First-principles data

## BCo2 in #70
DFT (r2SCAN) results
saturation magnetization: 1.24 T
spin polarization of the density of states at the Fermi level: -59 %
observed: BCo2 (I4/mcm): saturation moment per atom = 0.507 μB (printed per 3d atom)

## CrFeNi6 in #123
DFT (r2SCAN) results
saturation magnetization: 1.28 T
spin polarization of the density of states at the Fermi level: 33 %

## RbAgPuSeS2 in P21/m
r2SCAN+rVV10 results
saturation magnetization: 0.29 T
spin polarization of the density of states at the Fermi level: 63 %

## Mo2O8PuRb in #164
DFT (r2SCAN) results
saturation magnetization: 0.24 T

## O8P2TlW in #2
r2SCAN+U results
saturation magnetization: 0.066 T

## Al3Fe2Y in #63
DFT (r2SCAN) results
saturation magnetization: 0.44 T
spin polarization of the density of states at the Fermi level: -16 %

## FeLa2MnO6 in #2
r2SCAN+U results
saturation magnetization: 0.68 T

## Ce3Rb4Se8Y in #166
r2SCAN+rVV10 results
saturation magnetization: 0.023 T